DFT results

Task: estimate the r2SCAN+rVV10 result for Zr(NMe2)4 adsorbed on TiN(111), with a full layer of O in the places of the next N (coverage 0.68 per nm², intact) (remark: partly dissociated, with a bond stretched by over 18%; an idealized termination; at best metastable, as a reacted form is lower in r2SCAN+rVV10; a bond of the surface opens).
Answer: Bader charge on the adsorbate (net, positive for electron loss) 0.54 e and adsorbate-induced work-function shift, Δφ -2.39 eV

Task: estimate the rev-vdW-DF2 result for Cu(CH3C(O)CHC(CH2)O)(acac) adsorbed on Cu(111) (acac: acetylacetonate).
Answer: Bader charge on the adsorbate (net) -1.08 e, ΔΦ (after minus before adsorption) at one adsorbate per 1.41 nm² -0.84 eV and harmonic ν_max of the adsorbate 3081 1/cm

Q: What does r2SCAN+rVV10 give for BuNH2 adsorbed on amorphous SiO2 with 4.1 OH per nm² (intact molecule, surface coverage 0.69 nm^-2) (remark: one small patch, and a learned potential made the glass; the surface is metastable, as it has a lower form)?
A: The Bader charge on the adsorbate (net, positive for electron loss) is 0.14 e and the ΔE_vac on adsorption is -0.08 eV.

Q: What does r2SCAN+rVV10 give for NEt3 adsorbed on hydroxylated monoclinic ZrO2(-111), with 4.5 bridging OH per nm² (intact molecule, surface coverage 0.75 nm^-2)?
A: The Bader charge on the adsorbate (net, positive for electron loss) is 0.03 e and the ΔE_vac on adsorption is -0.46 eV.

Task: estimate the r2SCAN+rVV10 result for H₂S adsorbate on a clean bixbyite Y₂O₃(111) slab (intact molecule, surface coverage 0.52 nm^-2) (remark: at best metastable, as a reacted form is lower in r2SCAN+rVV10).
Answer: Bader charge on the adsorbate (net, positive for electron loss) -0.06 e and ΔE_vac on adsorption 0.35 eV

Q: What does r2SCAN+rVV10 give for SiH₂I₂ adsorbed on the bare (110) facet of W (intact molecule, surface coverage 0.88 nm^-2) (remark: at best metastable, as a reacted form is lower in r2SCAN+rVV10)?
A: The Bader charge on the adsorbate (net, positive for electron loss) is -0.83 e and the adsorbate-induced work-function shift, Δφ is -0.38 eV.

Q: What does r2SCAN+rVV10 give for C₂H₆ adsorbate on Si(111) with a complete Si–CH₃ termination layer (intact molecule, surface coverage 0.87 nm^-2)?
A: The Bader charge on the adsorbate (net, positive for electron loss) is 0.00 e and the ΔE_vac on adsorption is -0.02 eV.

Q: What does r2SCAN+rVV10 give for InMe3 adsorbed on Ru(0001), with a full layer of H in fcc hollows (coverage 0.99 per nm², intact)?
A: The Bader charge on the adsorbate (net, positive for electron loss) is 0.01 e and the adsorbate-induced work-function shift, Δφ is -0.01 eV.

Q: What does rev-vdW-DF2 give for CH₃CHOH_ads on iridium (111)?
A: The Bader charge on the adsorbate (net) is -0.05 e, the ΔΦ (after minus before adsorption) at one adsorbate per 1.03 nm² is -0.75 eV and the harmonic ν_max of the adsorbate is 3505 1/cm.

Q: What does rev-vdW-DF2 give for H(ads) as an atomic adsorbate on Si-terminated Mo₃Si(110)?
A: The Bader charge on the adsorbate (net) is -0.38 e, the ΔΦ (after minus before adsorption) at one adsorbate per 1.35 nm² is -0.01 eV and the harmonic ν_max of the adsorbate is 1217 1/cm.

Task: estimate the rev-vdW-DF2 result for CH₃NC(CH₃)NCH adsorbed on the Al/Ni-terminated NiAl(110) surface.
Answer: Bader charge on the adsorbate (net) -1.38 e, ΔΦ (after minus before adsorption) at one adsorbate per 0.94 nm² -1.49 eV and harmonic ν_max of the adsorbate 3058 1/cm

Q: What does rev-vdW-DF2 give for CH₃N(C)CH₂C(CH₂)O_ads on nickel (111)?
A: The Bader charge on the adsorbate (net) is -0.78 e, the ΔΦ (after minus before adsorption) at one adsorbate per 0.85 nm² is -1.38 eV and the harmonic ν_max of the adsorbate is 3041 1/cm.

Task: estimate the rev-vdW-DF2 result for atomic Cl adsorbed on Si-terminated tetragonal MoSi2(112) precovered with 4.0 N(CH3)2 per nm² (lateral cell area: 1.24 nm²).
Answer: Bader charge on the adsorbate (net) -0.74 e, ΔWF on adsorption 0.22 eV and harmonic ν_max of the adsorbate 270 1/cm

Task: estimate the rev-vdW-DF2 result for CH₃C_ads on molybdenum (110).
Answer: Bader charge on the adsorbate (net) -0.87 e, ΔΦ (after minus before adsorption) at one adsorbate per 1.12 nm² -0.21 eV and harmonic ν_max of the adsorbate 2963 1/cm

Task: estimate the rev-vdW-DF2 result for the Mo(NH₂)F₄ adsorbate on the mixed molybdenum/nitrogen termination of beta-Mo₂N(001).
Answer: Bader charge on the adsorbate (net) -1.31 e, ΔΦ (after minus before adsorption) at one adsorbate per 1.08 nm² 0.90 eV and harmonic ν_max of the adsorbate 3412 1/cm

Task: estimate the rev-vdW-DF2 result for CH₃CH₂CH₂CH_ads on rhodium (111) (remark: some starts fell apart, so it may be short-lived).
Answer: Bader charge on the adsorbate (net) -0.18 e, ΔΦ (after minus before adsorption) at one adsorbate per 1.01 nm² -0.62 eV and harmonic ν_max of the adsorbate 3008 1/cm

Task: estimate the r2SCAN+rVV10 result for PH₃ adsorbed on the fluorinated m-HfO₂(1̄11) surface with a surface F density of 18.3 nm⁻² (intact molecule, surface coverage 0.76 nm^-2) (remark: the surface is metastable, as it has a lower form; a bond of the surface opens).
Answer: Bader charge on the adsorbate (net, positive for electron loss) 0.16 e and ΔE_vac on adsorption -0.48 eV

Task: estimate the rev-vdW-DF2 result for atomic Al adsorbed on Al/Ir-terminated IrAl(110).
Answer: Bader charge on the adsorbate (net) 1.16 e, ΔΦ (after minus before adsorption) at one adsorbate per 1.02 nm² -0.46 eV and harmonic ν_max of the adsorbate 312 1/cm

Q: What does r2SCAN+rVV10 give for MeCHO adsorbed on hydroxylated α-Al2O3(0001), with 15.3 bridging OH per nm² (coverage 0.73 per nm², intact)?
A: The Bader charge on the adsorbate (net, positive for electron loss) is -0.02 e and the ΔE_vac on adsorption is -0.01 eV.

Task: estimate the rev-vdW-DF2 result for SiHN(CH₃)₂(ads) on Si-terminated TiSi₂(111), C54 phase.
Answer: Bader charge on the adsorbate (net) 0.00 e, ΔΦ (after minus before adsorption) at one adsorbate per 1.36 nm² -0.55 eV and harmonic ν_max of the adsorbate 3029 1/cm

Q: What does rev-vdW-DF2 give for surface-bound CH₃N(CH₂)CHCH(CH₃)O on silicon-terminated NiSi₂(111)?
A: The Bader charge on the adsorbate (net) is -1.53 e, the ΔΦ (after minus before adsorption) at one adsorbate per 1.15 nm² is -0.85 eV and the harmonic ν_max of the adsorbate is 3028 1/cm.

Task: estimate the rev-vdW-DF2 result for Ta(N(CH₃)₂)3 adsorbed on Al₃Ta(110) terminated by a plane of Al atoms.
Answer: Bader charge on the adsorbate (net) -0.95 e, ΔΦ (after minus before adsorption) at one adsorbate per 1.86 nm² -0.73 eV and harmonic ν_max of the adsorbate 3020 1/cm

Task: estimate the rev-vdW-DF2 result for Ru(CH3C(CH2)CH3)Cl(CO)3 adsorbed on Al-terminated RuAl(100).
Answer: Bader charge on the adsorbate (net) -2.68 e, ΔΦ (after minus before adsorption) at one adsorbate per 1.61 nm² 0.57 eV and harmonic ν_max of the adsorbate 3098 1/cm

Q: What does r2SCAN+rVV10 give for C6H5NH2 adsorbed on bare Al(111) (intact molecule, surface coverage 0.91 nm^-2) (remark: some Bader basins are ill defined)?
A: The Bader charge on the adsorbate (net, positive for electron loss) is -0.10 e.